DFT results

C in R-3m / r²SCAN+rVV10 (remark: without LO-TO splitting) / ω_max(Γ): 1613 cm^-1 [expt.: C (diamond, Fd-3m): highest zone-centre phonon 1332 cm⁻¹ (single crystal, Raman)]
Al2SeS, sheet / r²SCAN (remark: without LO-TO splitting) / ω_max(Γ): 496 cm^-1